| crystal | space group | case | functional | result |
|---|---|---|---|---|
| FeRh4ZnIn2 | P4/mmm | - | PBEsol | C44 95.76 GPa; polycrystalline Poisson's ratio ν (Hill average) 0.330; polycrystalline longitudinal sound velocity 5.200 km/s; isotropic aggregate VS 2.619 km/s; Debye temperature (elastic) 357.2 K |
| tetragonal MgPt8 | I4/mmm | - | GFN1-xTB (tight binding) | C44 46.03 GPa; polycrystalline Poisson's ratio ν (Hill average) 0.407; polycrystalline longitudinal sound velocity 3.356 km/s; isotropic aggregate VS 1.331 km/s; Debye temperature (elastic) 178.1 K |
| tetragonal LaYLiAl | P4mm | - | PET-OMat-S (machine-learned potential) | C44 30.75 GPa; polycrystalline Poisson's ratio ν (Hill average) 0.239; polycrystalline longitudinal sound velocity 4.108 km/s; isotropic aggregate VS 2.405 km/s; Debye temperature (elastic) 266.2 K |
| tetragonal Zr3ScPt4Pd8 | I4/mmm | - | PET-OMat-S (machine-learned potential) | C44 101.6 GPa; polycrystalline Poisson's ratio ν (Hill average) 0.296; polycrystalline longitudinal sound velocity 4.821 km/s; isotropic aggregate VS 2.594 km/s; Debye temperature (elastic) 340.1 K |
| trigonal Sr3Mg2Cu2As4 | P-3m1 | - | PET-OMat-S+D3(BJ) (machine-learned potential) | C44 42.12 GPa; polycrystalline Poisson's ratio ν (Hill average) 0.204; polycrystalline longitudinal sound velocity 4.810 km/s; isotropic aggregate VS 2.932 km/s; Debye temperature (elastic) 340.0 K |
| CdAl2Te4 | P-42m | on the lattice of ZnAl2Te4 | PET-OMAD-S (machine-learned potential) | C44 22.67 GPa; polycrystalline Poisson's ratio ν (Hill average) 0.315; polycrystalline longitudinal sound velocity 3.499 km/s; isotropic aggregate VS 1.818 km/s; Debye temperature (elastic) 195.5 K |
| CaAg6Ge2 | P4/mmm | - | MACE-MPA-0 (machine-learned potential) | C44 27.55 GPa; polycrystalline Poisson's ratio ν (Hill average) 0.362; polycrystalline longitudinal sound velocity 3.496 km/s; isotropic aggregate VS 1.627 km/s; Debye temperature (elastic) 202.0 K |
| Hg3Mg4S3Te4 | R3m | - | PET-OMat-S (machine-learned potential) | C44 11.73 GPa; polycrystalline Poisson's ratio ν (Hill average) 0.346; polycrystalline longitudinal sound velocity 3.346 km/s; isotropic aggregate VS 1.625 km/s; Debye temperature (elastic) 173.9 K |
| trigonal BiGaSO6 | P312 | - | HSE06 | C44 80.38 GPa; polycrystalline Poisson's ratio ν (Hill average) 0.305; polycrystalline longitudinal sound velocity 6.413 km/s; isotropic aggregate VS 3.395 km/s; Debye temperature (elastic) 505.2 K |
| tetragonal IrPtPd4Au2 | I4/mmm | - | PET-OMat-S (machine-learned potential) | C44 67.88 GPa; polycrystalline Poisson's ratio ν (Hill average) 0.365; polycrystalline longitudinal sound velocity 3.956 km/s; isotropic aggregate VS 1.825 km/s; Debye temperature (elastic) 243.9 K |
| tetragonal Fe6GaCd | P4/mmm | lattice fixed to that of Fe6GaIn | PET-OMat-S (machine-learned potential) | C44 94.67 GPa; polycrystalline Poisson's ratio ν (Hill average) 0.324 |
| trigonal ordered Mg0.25Cd0.75S0.625Se0.375 | P3m1 | - | PET-OMat-S (machine-learned potential) | C44 15.04 GPa; polycrystalline Poisson's ratio ν (Hill average) 0.346; polycrystalline longitudinal sound velocity 4.085 km/s; isotropic aggregate VS 1.983 km/s; Debye temperature (elastic) 221.8 K |
| tetragonal Mn3Ag2 | I4/mmm | - | PET-OMat-S (machine-learned potential) | C44 48.10 GPa; polycrystalline Poisson's ratio ν (Hill average) 0.343; polycrystalline longitudinal sound velocity 4.281 km/s; isotropic aggregate VS 2.095 km/s; Debye temperature (elastic) 285.5 K |
| CdSnSTe | P4/mmm | - | PET-MAD-S 1.6 (machine-learned potential) | C44 20.97 GPa; polycrystalline Poisson's ratio ν (Hill average) 0.283; polycrystalline longitudinal sound velocity 3.820 km/s; isotropic aggregate VS 2.100 km/s; Debye temperature (elastic) 233.5 K |
| CsLaZnF6 | P312 | - | PET-MAD-S 1.6+D3(BJ) (machine-learned potential) | C44 12.31 GPa; polycrystalline Poisson's ratio ν (Hill average) 0.356; polycrystalline longitudinal sound velocity 3.243 km/s; isotropic aggregate VS 1.534 km/s; Debye temperature (elastic) 186.0 K |
| rhombohedral Lu2VNiO6 | R-3 | - | MACE-MPA-0 (machine-learned potential) | C44 44.98 GPa; polycrystalline Poisson's ratio ν (Hill average) 0.326; polycrystalline longitudinal sound velocity 5.192 km/s; isotropic aggregate VS 2.640 km/s; Debye temperature (elastic) 388.8 K |
| tetragonal IrCo4Al5 | P4/mmm | - | PET-OMat-S (machine-learned potential) | C44 132.7 GPa; polycrystalline Poisson's ratio ν (Hill average) 0.259; polycrystalline longitudinal sound velocity 6.478 km/s; isotropic aggregate VS 3.697 km/s; Debye temperature (elastic) 533.4 K |
| Sc2PdPt | P4/mmm | - | PET-OMat-S (machine-learned potential) | C44 48.83 GPa; polycrystalline Poisson's ratio ν (Hill average) 0.356; polycrystalline longitudinal sound velocity 4.397 km/s; isotropic aggregate VS 2.077 km/s; Debye temperature (elastic) 264.8 K |
| trigonal ordered Mg0.5Hg0.5S0.25Se0.75 | P3m1 | - | MACE-MPA-0 (machine-learned potential) | C44 13.18 GPa; polycrystalline Poisson's ratio ν (Hill average) 0.344; polycrystalline longitudinal sound velocity 3.420 km/s; isotropic aggregate VS 1.669 km/s; Debye temperature (elastic) 183.5 K |
| trigonal ordered GaP0.5As0.25Sb0.25 | P3m1 | - | GFN1-xTB (tight binding) | C44 23.06 GPa; polycrystalline Poisson's ratio ν (Hill average) 0.307; empirically estimated Vickers hardness 4.178 GPa; polycrystalline longitudinal sound velocity 4.652 km/s; isotropic aggregate VS 2.457 km/s; Debye temperature (elastic) 282.2 K |
| rhombohedral SrSnZr2O6 | R3 | - | MACE-MPA-0 (machine-learned potential) | C44 28.32 GPa; polycrystalline Poisson's ratio ν (Hill average) 0.323; polycrystalline longitudinal sound velocity 4.422 km/s; isotropic aggregate VS 2.261 km/s; Debye temperature (elastic) 298.1 K |
| hexagonal CaRh3Ge2 | P6/mmm | - | HSE06 | C44 89.38 GPa; polycrystalline Poisson's ratio ν (Hill average) 0.271; polycrystalline longitudinal sound velocity 5.716 km/s; isotropic aggregate VS 3.203 km/s; Debye temperature (elastic) 412.9 K |
| tetragonal Nb8Os | I4/mmm | - | PET-OMat-S (machine-learned potential) | C44 31.90 GPa; polycrystalline Poisson's ratio ν (Hill average) 0.396; polycrystalline longitudinal sound velocity 5.061 km/s; isotropic aggregate VS 2.101 km/s; Debye temperature (elastic) 271.0 K |
| NbS | I41md | - | MACE-MPA-0 (machine-learned potential) | C44 72.35 GPa; polycrystalline Poisson's ratio ν (Hill average) 0.359; polycrystalline longitudinal sound velocity 7.723 km/s; isotropic aggregate VS 3.624 km/s; Debye temperature (elastic) 486.9 K |
| cubic ordered Mg0.25Zn0.75Te | P-43m | - | PBEsol | C44 25.82 GPa; polycrystalline Poisson's ratio ν (Hill average) 0.315; polycrystalline longitudinal sound velocity 3.724 km/s; isotropic aggregate VS 1.935 km/s; Debye temperature (elastic) 209.3 K |
| rhombohedral PtZr3S6Se2 | R-3m | - | MACE-MPA-0+D3(BJ) (machine-learned potential) | C44 12.89 GPa; polycrystalline Poisson's ratio ν (Hill average) 0.307; polycrystalline longitudinal sound velocity 3.623 km/s; isotropic aggregate VS 1.911 km/s; Debye temperature (elastic) 225.8 K |
| hexagonal ZrSe | P6_3/mmc | - | PET-OMat-S (machine-learned potential) | C44 118.3 GPa; polycrystalline Poisson's ratio ν (Hill average) 0.216; polycrystalline longitudinal sound velocity 5.784 km/s; isotropic aggregate VS 3.482 km/s; Debye temperature (elastic) 422.5 K |
| rhombohedral MgAl2SnO6 | R3 | - | rigid-ion Morse (force field) | C44 79.56 GPa; polycrystalline Poisson's ratio ν (Hill average) 0.293; polycrystalline longitudinal sound velocity 8.069 km/s; isotropic aggregate VS 4.367 km/s; Debye temperature (elastic) 678.9 K |
| hexagonal W4GaGeC2 | P-6m2 | - | MACE-MPA-0 (machine-learned potential) | C44 96.51 GPa; polycrystalline Poisson's ratio ν (Hill average) 0.332; polycrystalline longitudinal sound velocity 4.791 km/s; isotropic aggregate VS 2.404 km/s; Debye temperature (elastic) 341.0 K |
| hexagonal Ti3IrPdIn3 | P-6 | - | SevenNet-l3i5 (machine-learned potential) | C44 24.15 GPa; polycrystalline Poisson's ratio ν (Hill average) 0.386; polycrystalline longitudinal sound velocity 3.779 km/s; isotropic aggregate VS 1.631 km/s; Debye temperature (elastic) 207.4 K |
| Al4GeSb2Se | I-42m | on the lattice of Ga4GeSb2Se | PET-MAD-S 1.6 (machine-learned potential) | C44 40.11 GPa; polycrystalline Poisson's ratio ν (Hill average) 0.268; polycrystalline longitudinal sound velocity 4.956 km/s; isotropic aggregate VS 2.790 km/s; Debye temperature (elastic) 310.4 K |
| Co3Ni5 | P4/mmm | - | MACE-MPA-0 (machine-learned potential) | C44 141.2 GPa; polycrystalline Poisson's ratio ν (Hill average) 0.286; polycrystalline longitudinal sound velocity 6.413 km/s; isotropic aggregate VS 3.510 km/s; Debye temperature (elastic) 524.7 K |